First-principles data

At the HSE06 on r2SCAN geometries level, a Ga atom (bonded to 4 O; 3.35 Å from the defect) at an O vacancy (charge +2; the missing O was bonded to 2 Ga and 1 Zn; nearest metals Ga at 1.8 Å, Zn at 2.5 Å, Ga at 2.6 Å, Ga at 2.7 Å and Ga at 3.4 Å) in amorphous GaZnO_x (Ga/Zn = 1/1) (remark: such values missed their lab check; a learned potential made the glass; includes a lasting rearrangement of the glass; the sign means little, as η is near 1) shows a quadrupole coupling C_Q of ⁷¹Ga of -19.3 MHz.

At the r²SCAN level, a Ga atom (bonded to 5 O; 3.77 Å from the defect) at interstitial H (charge +1; as a hydroxyl; nearest metals Ga at 2.3 Å, Ga at 2.6 Å, Ga at 2.8 Å, Ga at 2.8 Å and Ga at 2.8 Å) in amorphous InGaO_x (In/Ga = 1/5) (remark: such values missed their lab check; a learned potential made the glass; the sign means little, as η is near 1) shows a quadrupole coupling C_Q of ⁷¹Ga of 21.3 MHz and a field-gradient asymmetry η of 0.99.

At the HSE06 on r2SCAN geometries level, a Ga atom (bonded to 4 O; 3.59 Å from the defect) at an O vacancy with one H 2.8 Å away (charge -1; as H on metal; the missing O was bonded to 2 Ga and 1 Zn; the metals nearest to the vacant site are Ga at 1.5 Å, Ga at 1.5 Å, Zn at 2.6 Å, Ga at 3.5 Å and Zn at 3.5 Å) in amorphous GaZnO_x (Ga/Zn = 2/1) (remark: such values missed their lab check; a learned potential made the glass; metals trap two of the electrons) shows a quadrupole coupling C_Q of ⁷¹Ga of -31.3 MHz.

According to r²SCAN, a Ga atom (neighbours O at 1.87, 1.87 and 1.95 Å; H at 1.56 Å; nearest metal Ga at 3.03 Å; 1.56 Å from the defect) at an O vacancy holding one H (charge +1; as H on metal; the missing O was bonded to 2 Ga and 1 Zn; nearest metals Ga at 1.8 Å, Ga at 2.2 Å, Zn at 2.4 Å, Ga at 2.9 Å and Ga at 3.1 Å) in amorphous GaZnO_x (Ga/Zn = 5/1) (remark: such values missed their lab check; a learned potential made the glass) has a quadrupole coupling C_Q of ⁷¹Ga of -23.0 MHz and a field-gradient asymmetry η of 0.63.

According to r²SCAN, a Ga atom (bonded to 4 O and 1 H; to 6 O without the defect; 1.90 Å from the defect) at an O vacancy with one H 2.4 Å away (charge -1; as H on metal; the missing O was bonded to 4 Ga; the metals nearest to the vacant site are Ga at 1.2 Å, Ga at 1.5 Å, Ga at 3.2 Å, Ga at 3.4 Å and Ga at 3.4 Å) in amorphous Ga₂O₃ (remark: such values missed their lab check; a learned potential made the glass; metals trap two of the electrons; the sign means little, as η is near 1) has a quadrupole coupling C_Q of ⁷¹Ga of -18.7 MHz and a field-gradient asymmetry η of 0.92.

According to LAK on r2SCAN geometries, a Ga atom (bonded to 4 O; 3.52 Å from the defect) at interstitial H (charge +1; as a hydroxyl; nearest metals In at 2.5 Å, In at 2.7 Å, In at 2.9 Å, In at 3.0 Å and In at 3.1 Å) in amorphous InGaO_x (In/Ga = 3/1) (remark: such values missed their lab check; a learned potential made the glass) has a quadrupole coupling C_Q of ⁷¹Ga of -24.3 MHz.

According to HSE06 on r2SCAN geometries, a Ga atom (bonded to 5 O at 1.85 to 1.97 Å) in amorphous In-Ga-Zn oxide (In:Ga:Zn = 1:4:1) (defect-free, quenched sample 4) (remark: such values missed their lab check; a learned potential made the glass) has a quadrupole coupling C_Q of ⁷¹Ga of 13.8 MHz.

At the r²SCAN level, a Ga atom (bonded to 4 O; 3.73 Å from the defect) at an O vacancy holding one H (charge +1; as H on metal; the missing O was bonded to 1 In and 2 Ga; nearest metals Ga at 1.8 Å, Ga at 1.9 Å, In at 2.1 Å, Ga at 3.0 Å and Ga at 3.3 Å) in amorphous InGaO_x (In/Ga = 1/2) (remark: such values missed their lab check; a learned potential made the glass) shows a quadrupole coupling C_Q of ⁷¹Ga of 23.7 MHz and a field-gradient asymmetry η of 0.44.

At the LAK on r2SCAN geometries level, a Ga atom (bonded to 5 O; 3.31 Å from the defect) at an O vacancy holding two H (charge 0; as two H on metals; the missing O was bonded to 1 Ga and 3 Zn; nearest metals Zn at 1.7 Å, Zn at 2.0 Å, Ga at 2.3 Å, Zn at 2.9 Å and Ga at 3.2 Å) in amorphous In-Ga-Zn oxide (In:Ga:Zn = 1:3:2) (remark: such values missed their lab check; a learned potential made the glass) shows a quadrupole coupling C_Q of ⁷¹Ga of -6.8 MHz.

At the HSE06 on r2SCAN geometries level, a Ga atom (bonded to 4 O; 2.40 Å from the defect) at an O vacancy (charge +2; the missing O was bonded to 1 In and 2 Ga; nearest metals Ga at 2.3 Å, Ga at 2.4 Å, In at 2.6 Å, Zn at 2.8 Å and Ga at 3.1 Å) in amorphous In-Ga-Zn oxide (In:Ga:Zn = 2:3:1) (remark: such values missed their lab check; a learned potential made the glass; includes a lasting rearrangement of the glass) shows a quadrupole coupling C_Q of ⁷¹Ga of 17.2 MHz.